Crystal & System & Theory & Remark & Molecular adsorption energy (negative if bound) [eV] \\
\hline
non-crystalline SiO$_2$ with 4.1 surface OH groups per square nanometer & (tert-butylimido)tris(dimethylamido)tantalum adsorbed, 1.45 nm² surface unit cell & HSE06-D3(BJ)//r2SCAN+rVV10 & not checked against measurements; one patch of a glass that a learned potential made; the slab has a lower form & -1.52 \\